When WAl (P-1, no. 2) (on the lattice of WPt) is calculated with DFT-r2SCAN, the mean nearest-neighbour (NN) spacing is 2.674 angstrom and the Al-site bond length averaged over the 12 nearest neighbours is 2.812 angstrom. When YNbSe4 (C2/c, no. 15) (+2% biaxial strain in the (010) plane, other dimensions held) is calculated with DFT-r2SCAN, the mean nearest-neighbour (NN) spacing is 2.603 angstrom, the shortest Nb nearest-neighbour distance is 2.456 angstrom and the longest Nb–X distance (X = first-shell neighbor) is 2.743 angstrom. When HfO2 (Pca21) (+1% uniaxial strain along [100], other dimensions held) is calculated with DFT-r2SCAN, the mean nearest-neighbour (NN) spacing is 2.061 angstrom, the shortest O nearest-neighbour distance is 2.033 angstrom and the longest O–X distance (X = first-shell neighbor) is 2.277 angstrom. When SrSc2In3 (P4/mmm) (on the lattice of CaSc2In3) is calculated with DFT-r2SCAN, the mean nearest-neighbour (NN) spacing is 3.100 angstrom and the Sr-site bond length averaged over the 14 nearest neighbours is 3.524 angstrom. When LuScIn (P4/nmm) (on the lattice of LaScIn) is calculated with DFT-r2SCAN, the mean nearest-neighbour (NN) spacing is 3.130 angstrom and the Lu-site bond length averaged over the 9 nearest neighbours is 3.481 angstrom. When HfMo2CN2 (I4mm, no. 107) (on the lattice of HfNb2CN2) is calculated with DFT-r2SCAN, the mean nearest-neighbour (NN) spacing is 2.140 angstrom and the Mo-site bond length averaged over the 6 nearest neighbours is 2.266 angstrom. We ran r2SCAN+D3(BJ) on BaS2O6 (R3, no. 146) (on the lattice of CaS2O6) and found that its mean nearest-neighbour (NN) spacing is 1.605 angstrom and its Ba-site bond length averaged over the 6 nearest neighbours is 2.831 angstrom. We ran DFT-PBEsol on VPSe (Immm, no. 71) (on the lattice of NbPSe) and found that its mean nearest-neighbour (NN) spacing is 2.538 angstrom and its V-site bond length averaged over the 9 nearest neighbours is 2.644 angstrom. When KNaLiVS4 (I-4, no. 82) (on the lattice of KNaLiVSe4) is calculated with DFT-r2SCAN, the mean nearest-neighbour (NN) spacing is 2.496 angstrom and the S-site bond length averaged over the 3 nearest neighbours is 2.587 angstrom. When LaPd2GeSi (I4mm, no. 107) (on the lattice of LaCu2GeSi) is calculated with DFT-r2SCAN, the mean nearest-neighbour (NN) spacing is 2.559 angstrom and the Pd-site bond length averaged over the 4 nearest neighbours is 2.470 angstrom. When Ti2Cr (Cmcm) (-1.5% biaxial strain in the (001) plane, other dimensions held) is calculated with DFT-r2SCAN, the mean nearest-neighbour (NN) spacing is 2.423 angstrom, the shortest Cr nearest-neighbour distance is 2.416 angstrom and the longest Cr–X distance (X = first-shell neighbor) is 2.438 angstrom. When rock-salt BaO (Fm-3m) (+2.4% uniaxial strain along [001], other dimensions held) is calculated with DFT-HSE06, the mean nearest-neighbour (NN) spacing is 2.766 angstrom, the shortest O nearest-neighbour distance is 2.766 angstrom and the longest O–X distance (X = first-shell neighbor) is 2.832 angstrom.